[PBEsol+D3] monoclinic CaGe₂O₅, Se-for-Ge substitution (Se_{Ge}) (6-fold site), 1 in 8 (remark: doubtful: it includes the strain energy of another functional's geometry): substitutional energy = 4.4 eV